Simulation summary

HSE run on Ba3P2O8 (space group R-3m), As substituting for P, 1 in 8 finished: calculated widest band gap in the vicinity of the Fermi level = 6.939 eV, calculated HOMO-LUMO energy gap ΔEHL = 6.939 eV
HSE run on SmSeO3Cl (space group Pnma), Y replacing Sm, 1 out of 4 (remark: doubtful) finished: calculated widest band gap in the vicinity of the Fermi level = 3.767 eV
DD-r2SCANH run on LuSbI6 (space group C2) finished: calculated widest band gap in the vicinity of the Fermi level = 3.619 eV, calculated HOMO-LUMO energy gap ΔEHL = 3.619 eV
HSE run on ordered ZnS0.5Se0.5 (space group Pm), neutral vacancy on the S sublattice (site 2 of 4), 32 atoms per supercell finished: calculated widest band gap in the vicinity of the Fermi level = 1.997 eV, calculated HOMO-LUMO energy gap ΔEHL = 1.997 eV
optB88-vdW run on aluminum tetraoxycarbide (space group Cmc21), Pb replacing Al (site 3 of 3), 3.12% Pb doping finished: calculated widest band gap in the vicinity of the Fermi level = 1.706 eV, calculated HOMO-LUMO energy gap ΔEHL = 0.552 eV
GGA-PBEsol run on Rb2MgZnF6 (space group P4/mmm) finished: calculated widest band gap in the vicinity of the Fermi level = 4.981 eV, calculated HOMO-LUMO energy gap ΔEHL = 4.981 eV
LDA run on Cd8S5SeTe2 (space group Pmm2) finished: calculated widest band gap in the vicinity of the Fermi level = 0.273 eV, calculated HOMO-LUMO energy gap ΔEHL = 0.273 eV
r2SCAN+D3(BJ) run on magnesium sesquicarbide (space group Pnnm) finished: calculated widest band gap in the vicinity of the Fermi level = 1.977 eV, calculated HOMO-LUMO energy gap ΔEHL = 1.977 eV